YSi2TaSe8 (I-4m2) was studied in DFT (r2SCAN) (remark: doubtful), where its static dielectric constant equals 26.6.